Formula & Symmetry & Functional & Bulk modulus [GPa] \\
\hline
Ta3W5 intermetallic & Im-3m & r2SCAN & 276 \\
Y3GeSe2 & Immm & r2SCAN & 76 \\
Nb2Cr2C3 (niobium chromium carbide) & Cmcm & r2SCAN & 217 \\
MgHgCd2S4 & I-42m & r2SCAN & 60 \\
Mn6Co6Ga3Ge (manganese cobalt gallium germanide) & R-3m & r2SCAN & 146 \\
TiCrSbO6 & P4_2nm & r²SCAN+U & 224 \\
LiTh2S3 (lithium thorium sulfide) & P-3m1 & r2SCAN & 65 \\
NdBrF2 & P21/m & r²SCAN+rVV10 & 57 \\
Ti8O13 (titanium oxide) & C2/m & r2SCAN & 188 \\
EuCu3O4 (europium copper oxide) & Pm-3n & r²SCAN+U & 164 \\
Tb6ScS8 & Fm-3m & r2SCAN & 91 \\
Mg2ZrSn intermetallic & P4/mmm & r2SCAN & 74 \\